| Compound | Symmetry | Case | Method | Result |
|---|---|---|---|---|
| InAu2Ni | P4/mmm | - | optPBE-vdW | average DOS within approximately ±0.4 eV of the Fermi level 0.468 states/eV per atom |
| ReMo2TaSe8 | Pmm2 | - | r2SCAN+rVV10 | average DOS within approximately ±0.4 eV of the Fermi level 0.388 states/eV per atom; near-E_F spin polarization 5.14 %; maximum local spin moment 0.310 Bohr magnetons |
| Ga4Ru4Ca3 | I-43m | neutral Ca on the Ru site, 33-atom host supercell | GGA-PBEsol | average DOS within approximately ±0.4 eV of the Fermi level 0.612 states/eV per atom |
| CoMo6Ti | C2/m | neutral Mo vacancy (next to 1 Co, 10 Mo and 3 Ti), 24-atom host supercell | GGA-PBEsol | average DOS within approximately ±0.4 eV of the Fermi level 1.016 states/eV per atom; near-E_F spin polarization -0.59 %; total magnetization of the cell 3.94 Bohr magnetons; maximum local spin moment 1.230 Bohr magnetons |
| cubic Laves phase Cr2Ti | - | Na-on-Ti substitution, 1 out of 8 | r²SCAN | average DOS within approximately ±0.4 eV of the Fermi level 0.880 states/eV per atom |
| Ni2VSi3 | R3m | - | r²SCAN | average DOS within approximately ±0.4 eV of the Fermi level 0.502 states/eV per atom |
| NbW3S2Se6 | Imm2 | Ga substituting for W (next to 6 Se), 1 in 6 | r2SCAN+D3(BJ) | average DOS within approximately ±0.4 eV of the Fermi level 0.459 states/eV per atom |
| Sc2NbPt9 | P4/mmm | Hf substituting for Sc, 1 in 4 | GGA-PBEsol | average DOS within approximately ±0.4 eV of the Fermi level 0.329 states/eV per atom |
| Al8LaMg3 | P3 | neutral Mg on the Al site (site 1 of 4), 36-atom host supercell | GGA-PBEsol | average DOS within approximately ±0.4 eV of the Fermi level 0.428 states/eV per atom |
| Sn4PdPtCa2 | Amm2 | - | HSE | average DOS within approximately ±0.4 eV of the Fermi level 0.278 states/eV per atom |
| SnPtHf6 | Pm-3 | Cu-on-Pt substitution, 1 out of 4 | HSE | average DOS within approximately ±0.4 eV of the Fermi level 0.637 states/eV per atom |
| CeCo12B6 | R-3m | neutral Co vacancy (4-fold site), 38-atom cell | GGA-PBEsol | average DOS within approximately ±0.4 eV of the Fermi level 1.050 states/eV per atom; near-E_F spin polarization -27.31 %; total magnetization of the cell 11.08 Bohr magnetons; maximum local spin moment 0.884 Bohr magnetons |